Calculated properties

| formula | symmetry | method | result |
|---|---|---|---|
| monoclinic BaYCuTe3 | No. 11 | r2SCAN+rVV10 | principal EFG component Vzz at the Cu site 1.41 ×10²¹ V/m²; asymmetry parameter η of the Cu EFG tensor 0.22; magnitude of the Cu quadrupole coupling constant 7.51 MHz; max. NQR freq. (Cu) 3.78 MHz |
| orthorhombic AgGa6Al3 | No. 36 | r²SCAN | principal EFG component Vzz at the Ag site -4.09 ×10²¹ V/m²; asymmetry parameter η of the Ag EFG tensor 0.14 |
| hexagonal LaIr | No. 194 | r²SCAN | principal EFG component Vzz at the La site 8.90 ×10²¹ V/m²; asymmetry parameter η of the La EFG tensor 0.00; magnitude of the La quadrupole coupling constant 44.3 MHz; max. NQR freq. (La) 9.50 MHz |
| monoclinic Li4RuSbO6 | No. 5 | r²SCAN | principal EFG component Vzz at the Ru site -18.4 ×10²¹ V/m²; asymmetry parameter η of the Ru EFG tensor 0.08; magnitude of the Ru quadrupole coupling constant 205 MHz; max. NQR freq. (Ru) 61.4 MHz; principal EFG component Vzz at the Sb site 2.70 ×10²¹ V/m²; asymmetry parameter η of the Sb EFG tensor 0.53 |
| orthorhombic Cs2RbMgCl5 | No. 71 | r2SCAN+rVV10 | principal EFG component Vzz at the Cs site -8.26 ×10²¹ V/m²; asymmetry parameter η of the Cs EFG tensor 0.12; magnitude of the Cs quadrupole coupling constant 0.685 MHz; max. NQR freq. (Cs) 0.147 MHz; principal EFG component Vzz at the Rb site 3.06 ×10²¹ V/m²; asymmetry parameter η of the Rb EFG tensor 0.48 |
| ZrGa2-type TiAl2 | - | r²SCAN | principal EFG component Vzz at the Ti site 1.86 ×10²¹ V/m²; asymmetry parameter η of the Ti EFG tensor 0.84; magnitude of the Ti quadrupole coupling constant 11.1 MHz; max. NQR freq. (Ti) 2.20 MHz |
| Ca2ScZrO6 | P21/c | r²SCAN | principal EFG component Vzz at the Ca site 2.35 ×10²¹ V/m²; asymmetry parameter η of the Ca EFG tensor 0.90; magnitude of the Ca quadrupole coupling constant 2.32 MHz; max. NQR freq. (Ca) 0.453 MHz; principal EFG component Vzz at the Sc site -1.03 ×10²¹ V/m²; asymmetry parameter η of the Sc EFG tensor 0.93 |
| MgMn6Ge6 | Immm | r²SCAN | principal EFG component Vzz at the Mg site -0.92 ×10²¹ V/m²; asymmetry parameter η of the Mg EFG tensor 0.01; magnitude of the Mg quadrupole coupling constant 4.41 MHz; max. NQR freq. (Mg) 1.32 MHz |
| Rb4KCu3F12 | I4/mmm | r²SCAN | principal EFG component Vzz at the Rb site 3.05 ×10²¹ V/m²; asymmetry parameter η of the Rb EFG tensor 0.27; magnitude of the Rb quadrupole coupling constant 9.85 MHz; max. NQR freq. (Rb) 4.98 MHz; principal EFG component Vzz at the K site -1.38 ×10²¹ V/m²; asymmetry parameter η of the K EFG tensor 0.00 |
| Pd3Bi | P63/mmc | r²SCAN | principal EFG component Vzz at the Pd site 3.35 ×10²¹ V/m²; asymmetry parameter η of the Pd EFG tensor 0.07; magnitude of the Pd quadrupole coupling constant 53.5 MHz; max. NQR freq. (Pd) 16.0 MHz; principal EFG component Vzz at the Bi site -9.40 ×10²¹ V/m²; asymmetry parameter η of the Bi EFG tensor 0.00 |
| cubic Cs2TlInF6 | No. 225 | r²SCAN | principal EFG component Vzz at the Cs site 0.00 ×10²¹ V/m²; principal EFG component Vzz at the Tl site 0.00 ×10²¹ V/m²; principal EFG component Vzz at the In site 0.00 ×10²¹ V/m²; principal EFG component Vzz at the F site 7.23 ×10²¹ V/m²; asymmetry parameter η of the F EFG tensor 0.00 |
| cubic rubidium calcium hydride (RbCaH3) | No. 221 | r²SCAN | principal EFG component Vzz at the Rb site 0.00 ×10²¹ V/m²; principal EFG component Vzz at the Ca site 0.00 ×10²¹ V/m²; principal EFG component Vzz at the H site 0.42 ×10²¹ V/m²; asymmetry parameter η of the H EFG tensor 0.00; magnitude of the H quadrupole coupling constant 0.029 MHz; max. NQR freq. (H) 0.022 MHz |